DFT results

LaF3(0001), reaction La(C2H5)* + F* + C2H6(g) → La(C2H5)2* + HF(g) at a top La atom (originally bonded to 9 F), 1.33 nm² cell
functional: ωB97M-V//r2SCAN+rVV10
remark: not checked against measurements; a state may be metastable
reaction energy of the ligand uptake step: 3.04 eV

δ-ZnCl2(100) surface, reaction Zn(PMe3)* + PMe3(g) → Zn(PMe3)2* at a top Zn atom (originally bonded to 4 Cl), 1.82 nm² surface cell
functional: r2SCAN+rVV10
remark: not checked against measurements; a state may be metastable
reaction energy of the ligand uptake step: -0.75 eV

amorphous SiO2 with 4.1 F/nm², reaction Si* + F* + Hacac(g) → Si(acac)* + HF(g) at a top Si atom (originally bonded to 3 O and 1 F), 1.45 nm² surface cell
functional: HSE06-D3(BJ)//r2SCAN+rVV10
remark: not checked against measurements; a state may be metastable; one patch of a glass that a learned potential made
reaction energy of the ligand uptake step: 0.42 eV

CoCl2(10-14), reaction Co(C2H5)* + Cl* + C2H6(g) → Co(C2H5)2* + HCl(g) at a top Co atom (originally bonded to 5 Cl), 1.49 nm² cell
functional: HSE06-D3(BJ)//r2SCAN+rVV10
remark: not checked against measurements; another spin state is close in energy; its electronic state is in doubt
reaction energy of the ligand uptake step: 2.10 eV

clean amorphous Al2O3 surface, reaction Al(HCOO)2* + HCOOH(g) → Al(HCOO)3* + H* (on O) at a top Al atom (originally bonded to 3 O), 1.11 nm² surface cell
functional: rev-vdW-DF2//r2SCAN+rVV10
remark: not checked against measurements; one patch of a glass that a learned potential made
reaction energy of the ligand uptake step: -1.27 eV

non-crystalline HfF4, reaction Hf* + F* + CH3OH(g) → Hf(OCH3)* + HF(g) at a top Hf atom (originally bonded to 6 F), 1.39 nm² surface cell
functional: ωB97M-V//r2SCAN+rVV10
remark: not checked against measurements; one site of one small amorphous model
reaction energy of the ligand uptake step: 0.01 eV

LiF surface with (100) orientation, reaction Li* + pyridine(g) → Li(py)* (py = pyridine) at a top Li atom (originally bonded to 5 F), 1.18 nm² surface cell
functional: rev-vdW-DF2//r2SCAN+rVV10
remark: not checked against measurements
reaction energy of the ligand uptake step: -0.43 eV

non-crystalline AlF3, reaction AlCl* + F* + HCl(g) → AlCl2* + HF(g) at a top Al atom (originally bonded to 5 F), 1.39 nm² surface cell
functional: ωB97M-V//r2SCAN+rVV10
remark: not checked against measurements; one site of one small amorphous model
reaction energy of the ligand uptake step: 0.44 eV